Calculated properties

At the r2SCAN+rVV10//rev-vdW-DF2 level, the reaction CH3CH2I* → CH3CHI* + H* on Ir(111) precovered with 2.9 PF3 per nm² (1.03 nm² cell) (remark: the same calculation in rev-vdW-DF2 missed its lab check on clean surfaces' barriers; further bonds break past the saddle) shows an ETS − EIS, with the adsorbed reactant as initial state of 0.92 eV and an ETS(covered) − ETS(clean), both relative to the gas phase of 0.16 eV.
According to r2SCAN meta-GGA, the Si–vacancy complex (Si_Zr–V_O) in m-zirconium(IV) oxide (charge -1, at a 3-fold site of O, C1 symmetry, atom: the defect's Si, with 2 O and 1 Zr as neighbours) has a highest single-atom vibrational wavenumber with all other atoms frozen of 488 cm-1, an Einstein wavenumber along the intermediate principal axis (all other atoms fixed) of 428 cm-1 and a single-atom vibrational frequency in the softest direction with all other atoms frozen of 253 cm-1.
According to HSE06 hybrid DFT, the B–vacancy complex (B_Si–V_O) in hafnium(IV) silicate (space group I4₁/amd) (charge +2, spin 1/2, about Cs symmetry, nucleus: Si with 4 O at 1.62 to 1.63 Å, 3.34 Å from the atom with the most spin, mean of 2 alike) (remark: the isotropic part lacks core polarization) has a ²⁹Si isotropic hyperfine coupling constant of 2.40 MHz and a ²⁹Si anisotropic hyperfine parameter b (with A∥ = a + 2b) of -0.34 MHz.
According to LAK on r2SCAN geometries, an In atom (bonded to 6 O; 3.85 Å from the defect) (the higher in coupling of 2 such) at an O vacancy holding two H (charge 0; as two H on metals; the missing O was bonded to 3 In; nearest metals In at 1.9 Å, In at 2.1 Å, In at 2.3 Å, In at 3.1 Å and Ga at 3.4 Å) in non-crystalline In–Ga–Zn oxide with [In]:[Ga]:[Zn] = 2:1:1 (remark: such values missed their lab check, which had only other elements; a learned potential made the glass) has an indium-115 quadrupolar coupling C_Q of 251 MHz.
At the r2SCAN meta-GGA level, Sc on the Nb site (Sc_Nb) in niobium trialuminide (space group I4/mmm) shows a QTAIM atomic charge q(Sc) of 1.17 e, a Sc magnetic moment of 0 μB, a trace of the relaxation volume tensor of 6.1 Å^3 and a shortest Sc-Al interatomic distance of 2.74 angstrom.
According to HISS, P on the Si site (P_Si) in sinoite (disilicon dinitride oxide) (total spin moment of 1 μB in the 0 charge state and 0 μB in the -1 charge state) (remark: one charge is never the lowest (negative U); it has rearranged away from the named sites; one vibration describes it poorly; such barriers missed their lab check, and real ones can be far lower) has a classical electron-capture energy barrier from the crossing of the configuration-coordinate curves, initial charge 0 of 0.03 eV, a nonradiative electron capture barrier in the Marcus approximation, charge state 0 before capture of 0.00 eV and a Marcus barrier for hole capture in charge state -1 of 0.28 eV.
At the HISS + one-dimensional multiphonon theory with HSE06 coupling level, the N–vacancy complex (N_O–V_O) in baddeleyite-type hafnium(IV) oxide (O sites with 4 Hf ligands, mean bond length 2.20 Å, and 4 Hf ligands, mean bond length 2.20 Å, net spin moment 0 μB when the charge is -1 and 1 μB when it is -2, metastable geometry at charge -2) (remark: the pair isn't bound at some charges; such values missed their lab check badly, and real capture can be far faster) shows a direct nonradiative multiphonon electron capture cross section at room temperature, initial charge state -1 of 4e-18 cm².
At the transition-state theory on r2SCAN+rVV10 level, the reaction O-H* + SiH3Cl → O-SiH3* + HCl (first ligand exchange) on amorphous SiO2 with 4.1 OH per nm² (1.45 nm² cell) (remark: this method missed its lab check on barriers; one patch of a glass that a learned potential made) shows a log10 of the barrier-crossing rate in s⁻¹ per vacant site from the gas phase at 100 °C and 1 Torr of -5.6, a log10 of the barrier-crossing rate in s⁻¹ per vacant site from the gas phase at 200 °C and 1 Torr of -4.2, a log10 of the barrier-crossing rate in s⁻¹ per vacant site from the gas phase at 300 °C and 1 Torr of -3.3, a log10 of the barrier-crossing rate in s⁻¹ per vacant site from the gas phase at 400 °C and 1 Torr of -2.6, a lg(k/s⁻¹) for passage over the barrier from the adsorbed state at 100 °C of -2.0 and a lg(k/s⁻¹) for passage over the barrier from the adsorbed state at 200 °C of 0.8.
At the PBEsol on HSE06 geometries level, Ir on the Al site (Ir_Al) in alpha-aluminum(III) oxide (charge +1, spin 1/2, about C3 symmetry, nucleus: O with 4 Al at 1.81 to 1.98 Å, 3.82 Å from the atom with the most spin, mean of 3 alike) shows an isotropic part of the ¹⁷O hyperfine tensor of -1.67 MHz, an anisotropic ¹⁷O hyperfine coupling constant b (A∥ = a + 2b) of -0.86 MHz, an e²qQ/h for ¹⁷O of 2.13 MHz and a ∫(ρ↑ − ρ↓) dV over the atom's Voronoi cell of 0.004 electrons.
At the HSE06 on r2SCAN+rVV10 geometries level, beryllium- and germanium-codoped wurtzite GaN, with 25% and 25% of cation sites occupied, respectively (zero stress, one Ga₂₄Be₁₂Ge₁₂N₄₈ SQS supercell, best unconstrained minimum-energy path found for switching 48 f.u.) (remark: not checked against measurements) shows a switching barrier Eb of 93.8 meV per formula unit.
At the LAK on r2SCAN geometries level, AlN (P63mc) with C on 1.39% of the Al sites (6.7×10²⁰ cm⁻³) (periodic array of neutral dopants, at the undoped r2SCAN lattice, site symmetry m, no spin-orbit coupling) (remark: not checked against measurements; another form is close in energy, and other methods may prefer it) shows a proportion of the CBM wavefunction residing on C of 6.7 % and a minority-spin CBM minus majority-spin CBM of 0.142 eV.
At the LAK ΔSCF on r2SCAN geometries level, an O atom (of a hydroxyl; neighbours Zn at 1.93 Å (which has 4 O), In at 2.27 Å (7 O), Zn at 2.36 Å (5 O); H at 0.986 Å; 0.99 Å from the defect) at interstitial H (charge -1; as a hydroxyl; nearest metals Zn at 2.2 Å, Zn at 2.4 Å, Zn at 2.5 Å, In at 2.7 Å and In at 2.7 Å) in amorphous In-Zn-O with In:Zn = 1:2 (remark: a learned potential made the glass; metals trap two of the electrons, and in HSE06 such forms are almost never as stable as charge +1; includes a lasting rearrangement of the glass; without the cell's charged background, about 0.2 eV higher per unit of positive charge) shows an EB(O 1s) − ⟨EB(O 1s, defect-free film)⟩ of 0.81 eV.
At the r2SCAN meta-GGA level, the (111) facet of boron nitride (space group F-43m) (slab thickness 18.8 Å, surface cell 1×1, ions relaxed, plane spacing d = 1.56 Å at the cut, as-cut terminations B and N, N side, B atom at depth 0.01 Å (outermost atom at 0)) (remark: may depend on the slab's thickness; the slab has begun to turn into another phase) shows an outward relaxation relative to the bulk-terminated position of 1.38 angstrom, a magnitude of the lateral shift from the unrelaxed bulk position of 0.00 angstrom, a Bader charge of 2.26 e, a shortest B-N interatomic distance of 1.474 angstrom and a magnetic moment on the atom of 0.00 μB.
At the HSE06 hybrid DFT level, Mn on the Hf site (Mn_Hf) in hafnium zirconate (space group Pc) (polar orthorhombic phase, Hf and Zr in alternate (001) planes, charge -1, spin 2, about C1 symmetry, nucleus: Zr with 7 O at 2.04 to 2.25 Å, 3.37 Å from the atom with the most spin) (remark: hardly checked against measurements for such a metal; the isotropic part is numerically unsure by about 3 MHz; the isotropic part lacks core polarization) shows a smallest-magnitude principal value of the ⁹¹Zr hyperfine tensor of -1.32 MHz, an intermediate-magnitude principal value of the ⁹¹Zr hyperfine tensor of -1.49 MHz and a zirconium-91 principal hyperfine coupling (largest in magnitude) of -2.25 MHz.
According to HSE06 hybrid DFT, a threefold-coordinated Si atom with one dangling bond and three Si neighbours, near the interface between HfSiO₄ and Si(001) (0.5 Å into the Si from interface 2, the lower (001) face of Si against HfSiO4, total charge 0, reaction: Si• + HCl → Si-Cl + H) (remark: one path at one site in one model; a route with other bond changes is lower; the released atom ends up bonded, not free; not checked against measurements) has a forward reaction barrier of 0.63 eV and a reverse reaction barrier of 1.95 eV.
At the RPBE level, S segregated to the coincidence interface between Cu(111) and W(110) (one solute atom per 1.11 nm², with W strained -0.3% and -2.3% to fit a 10:8 surface-cell match at 5.3° rotation) (remark: the same calculation in r2SCAN missed its lab check; an idealized interface, with no sites tried inside the W; the conductor would break within itself first) shows a Rice-Wang change in work of separation per solute atom, solute on the W fracture surface (negative if embrittling) of -3.12 eV.